Relaxed structures from a DFT study of these cases:
- the reaction Fe(HCOO)* + HCOOH(g) → Fe(HCOO)2* + H* (on O) at a top Fe atom (originally bonded to 5 O) on bare α-Fe2O3(01-12)
- a top Fe atom (originally bonded to 5 O) carrying 1 HCOO (the surface has 1 H on its O atoms) on bare α-Fe2O3(01-12)
- a top Fe atom (originally bonded to 5 O) carrying 2 HCOO (the surface has 2 H on its O atoms) on bare α-Fe2O3(01-12)

They can include metastable forms and reference structures, such as a clean host or a free molecule. Learned potentials proposed many of the starting structures, and made any amorphous part.

A slab (C2Fe60H4O94), relaxed in r2SCAN+rVV10 with the first 50 atoms held:
160
Lattice="11.3597 0 0 0.7456 11.8824 0 0 0 30" pbc="T T F"
O 6.756 0.322 6.004
O 8.846 2.264 6
O 2.361 2.699 6.004
O 4.451 4.641 6
O 9.326 5.075 6.004
O 11.416 7.017 6
O 4.932 7.452 6.004
O 7.021 9.393 6
O 11.896 9.828 6.004
O 2.627 11.77 6
Fe 8.543 0.451 6.428
Fe 1.007 1.45 6.427
Fe 4.148 2.827 6.428
Fe 7.972 3.827 6.427
Fe 11.113 5.204 6.428
Fe 3.577 6.203 6.427
Fe 6.718 7.58 6.428
Fe 10.542 8.58 6.427
Fe 2.323 9.957 6.428
Fe 6.147 10.956 6.427
O 10.634 0.677 7.007
O 4.448 0.952 7.003
O 6.24 3.054 7.007
O 11.413 3.328 7.003
O 1.845 5.43 7.007
O 7.018 5.705 7.003
O 8.81 7.807 7.007
O 2.623 8.081 7.003
O 4.415 10.183 7.007
O 9.588 10.458 7.003
Fe 2.974 0.043 7.816
Fe 6.285 1.32 7.816
Fe 9.939 2.419 7.816
Fe 1.891 3.697 7.816
Fe 5.544 4.796 7.816
Fe 8.855 6.073 7.816
Fe 1.149 7.172 7.816
Fe 4.461 8.45 7.816
Fe 8.114 9.549 7.816
Fe 11.426 10.826 7.816
O 8.187 1.076 8.26
O 1.725 1.498 8.261
O 3.792 3.453 8.26
O 8.69 3.874 8.261
O 10.757 5.829 8.26
O 4.295 6.251 8.261
O 6.363 8.206 8.26
O 11.26 8.627 8.261
O 1.968 10.582 8.26
O 6.865 11.004 8.261
O 5.599 1.507 9.604
O 10.479 1.956 9.605
O 1.218 3.894 9.603
O 6.078 4.335 9.602
O 8.178 6.268 9.603
O 1.679 6.718 9.609
O 3.777 8.654 9.61
O 8.646 9.081 9.607
O 10.746 11.017 9.607
O 4.251 11.462 9.619
Fe 8.851 0.626 9.985
Fe 1.006 1.788 9.995
Fe 4.458 3.005 9.979
Fe 7.961 4.171 9.986
Fe 11.425 5.393 9.978
Fe 3.558 6.586 9.982
Fe 7.023 7.765 9.982
Fe 10.527 8.962 9.986
Fe 2.627 10.153 9.992
Fe 6.14 11.315 9.989
O 9.873 4.541 10.742
O 3.706 4.818 10.74
O 6.269 9.551 10.736
O 8.048 11.663 10.747
O 1.134 0.043 10.777
O 2.911 2.159 10.756
O 8.091 2.416 10.751
O 5.468 6.935 10.756
O 10.675 7.191 10.752
O 1.077 9.312 10.773
Fe 3.111 0.391 11.533
Fe 6.519 1.566 11.533
Fe 10.026 2.774 11.494
Fe 2.159 3.97 11.487
Fe 5.631 5.166 11.485
Fe 9.119 6.34 11.497
Fe 1.206 7.557 11.531
Fe 4.73 8.737 11.541
Fe 8.182 9.909 11.52
Fe 11.693 11.086 11.579
O 4.968 0.246 11.934
O 9.799 0.715 11.879
O 0.545 2.65 11.882
O 5.392 3.094 11.87
O 7.503 5.019 11.879
O 1.008 5.464 11.884
O 3.098 7.408 11.894
O 7.974 7.823 11.885
O 10.064 9.793 11.909
O 3.572 10.22 11.93
O 2.336 0.711 13.246
O 7.163 1.12 13.249
O 9.262 3.069 13.23
O 2.81 3.533 13.23
O 4.897 5.478 13.215
O 9.781 5.842 13.218
O 11.833 7.879 13.248
O 7.432 10.11 13.244
O 5.399 8.294 13.277
O 0.934 10.653 13.347
Fe 9.008 0.946 13.613
Fe 4.714 3.308 13.646
Fe 11.667 5.62 13.649
Fe 3.672 6.905 13.638
Fe 1.128 2.201 13.659
Fe 8.049 4.571 13.663
Fe 7.41 8.165 13.688
Fe 10.5 9.397 13.741
Fe 2.814 10.49 13.695
Fe 6.431 11.584 13.769
O 9.191 8.291 14.445
O 10.991 1.364 14.477
O 4.779 1.598 14.505
O 6.555 3.711 14.455
O 0.39 3.928 14.492
O 2.166 6.029 14.475
O 7.357 6.359 14.512
O 2.919 8.706 14.498
O 9.972 11.158 14.534
O 4.809 10.801 14.56
Fe 10.027 3.105 15.034
Fe 1.242 7.772 14.995
Fe 4.844 8.917 15.012
Fe 3.114 0.775 15.062
Fe 2.482 4.147 15.082
Fe 5.636 5.558 15.058
Fe 9.422 6.481 15.057
Fe 11.989 11.495 15.25
Fe 6.665 1.948 15.28
O 6.582 0.054 15.546
O 8.618 1.791 15.47
O 2.202 2.332 15.497
O 4.262 4.316 15.476
O 9.127 4.655 15.481
O 11.21 6.62 15.509
O 4.709 7.095 15.487
O 2.467 11.429 15.498
O 11.699 9.397 15.609
O 6.696 8.976 15.833
H 11.068 9.291 16.334
Fe 9.057 11.698 16.262
C 7.241 9.672 16.741
O 8.474 9.846 16.874
O 10.94 11.633 16.92
O 6.434 2.388 17.218
H 6.564 10.127 17.482
H 10.426 0.305 17.669
O 7.784 0.763 18.022
C 7.011 1.745 18.136
H 6.808 2.092 19.161
